Computed values

| Compound | Space group | Case | Functional | Remark | Result |
|---|---|---|---|---|---|
| Al4Hf5 | P6_3/mcm, No. 193 | - | r2SCAN | - | formation energy from the elements -0.4 eV/atom |
| Pt2TiSSe5 | P3m1, No. 156 | +3% biaxial strain in the (0001) plane | GFN1-xTB (tight binding) | doubtful: it relaxed to a cell whose proportions differ from the given one's by over 8% | DOS within ~0.2 eV of E_F 1.239 states/eV per atom; elastic strain energy 10.31 meV per atom; mean in-plane normal stress in the tension-positive convention 2.952 GPa |